Computed values

OCHC(C)CHO adsorbed on Ir(100) by rev-vdW-DF2 (remark: this method missed its lab check) → E_f [CH4(g)/H2O(g)/H2(g) reference] 4.51 eV
bare (110) face of InP, surface In atom (bonded to 3 P, and to 2 F of the adsorbate; 2.4 Å below the adsorbate-free surface's top heavy atom) beside reacted ClF3 (split into Cl (on In and P), 2 × F (on In) and F (on P)), surface coverage 0.68 nm⁻² by HSE06 ΔSCF on r2SCAN+rVV10 geometries (remark: its lab check passed, but had no case like this; other products may be lower) → binding energy offset of the indium 3d5/2 photoemission peak from the substrate's own peak 0.21 eV
ordered Hf0.5Zr0.5O2 (Pc, monoclinic), Ta–N defect pair (Ta_Hf–N_O), polar orthorhombic phase, Hf and Zr in alternate (001) planes, charge +1, spin 1/2, on the O site with 2 Hf and 1 Zr at a mean 2.11 Å, about C1 symmetry, nucleus: O with 2 Zr at 2.03 to 2.15 Å and 1 Hf at 2.14 Å, 2.86 Å from the atom with the most spin by hybrid DFT (HSE06) (remark: this charge is never the stable one) → integrated p spin density inside the atomic PAW sphere 0.015 electrons
α-Al2O3(0001) (hydroxylated, bridging OH: 15.3 nm⁻²), band of the C-C stretch of CH2 bonded to C and Si (mixed with the C-C stretch of CH3 bonded to C; rock of CH3 bonded to C; the lower in wavenumber of 2 such; one mode per cell) at the reacting site after the step O-H* + Si(nPr)Cl3 → O-Si(nPr)Cl2* + HCl, A_cell = 1.4 nm² by r2SCAN+rVV10 (remark: not checked against measurements; the product may have lower forms) → integrated IR absorption intensity per cell, polarised along the surface normal 13 km/mol
a-InZnO (In:Zn = 1:3), O atom (bonded to 1 In and 2 Zn; to 2 In and 1 Zn without the defect; 3.67 Å from the defect) at interstitial H (charge -1; as a hydroxyl; nearest metals In at 2.5 Å, Zn at 2.5 Å, Zn at 2.6 Å, Zn at 2.6 Å and Zn at 2.7 Å) by DFT (r2SCAN) (remark: such values missed their lab check; a learned potential made the glass; it may ionize in a larger cell; metals trap two of the electrons, and in HSE06 such forms are almost never as stable as charge +1; includes a lasting rearrangement of the glass) → ¹⁷O quadrupole coupling C_Q (eQV_zz/h) -4.94 MHz, quadrupole asymmetry parameter η 0.81
alpha-quartz SiO2 (P3221, trigonal), F–C defect pair (F_i–C_Si), total magnetization (μB): 1 for q = -2, 0 for q = -3 by DFT (r2SCAN) (remark: it has rearranged away from the named sites; the pair isn't bound at some charges; an unsure charge correction) → mass-weighted lattice relaxation ΔQ between the -2 and -3 charge states 14.75 amu^½ Å, maximum atomic displacement between charge states -2 and -3 1.58 Å
wurtzite AlN, Si–Hf defect pair (Si_Al–Hf_Al), charge -1, spin 1/2, about Cs symmetry, nucleus: Al with 4 N at 1.88 to 1.90 Å, 5.29 Å from the atom with the most spin, mean of 2 alike by hybrid DFT (HSE06) (remark: the isotropic part lacks core polarization) → smallest-magnitude principal component of A(²⁷Al) 11.0 MHz, intermediate-magnitude principal value of the ²⁷Al hyperfine tensor 11.0 MHz, largest-magnitude principal component of A(²⁷Al) 13.1 MHz
cyclo[CH(O)CHCHCHCH] adsorbed on Rh(100) by rev-vdW-DF2 → net Bader charge of the adsorbate -0.57 e, adsorption-induced work function shift Δφ for a surface area of 1.16 nm² per adsorbate -0.73 eV, maximum harmonic vibrational wavenumber of the adsorbate 3076 cm⁻¹